tungsten disilicide (I4/mmm, No. 139), silicon self-interstitial (Si_{i}) / PBEsol + transition-state theory with r2SCAN vibrations (remark: the same calculation in r2SCAN missed its lab check on diffusion in compounds) / log10 D_defect (cm²/s) at 300 °C, in-plane (⊥ c) -5.9
single Pd adatom on the Si-terminated surface of the MnP-type PdSi(100) slab, without surface reconstruction / PBEsol + transition-state theory with r2SCAN vibrations (remark: the same calculation in r2SCAN missed its lab check on pure metals' adatoms; its lowest form is Pd on Si's site plus Si adatom; a lower form of the defect may exist; may not be converged with the cell's size; another, rearranged cut of this plane is lower; this ideal face wouldn't be stable in equilibrium) / log10 of the defect diffusivity along [010] in cm²/s at 300 °C -6.1 / log₁₀ δD (surface mass transport, cm³/s, 100 °C, along [010], stoichiometric) -23.9 / log₁₀ δD (surface mass transport, cm³/s, 300 °C, along [010], stoichiometric) -19.9 / log₁₀ δD (surface mass transport, cm³/s, 400 °C, along [010], stoichiometric) -18.8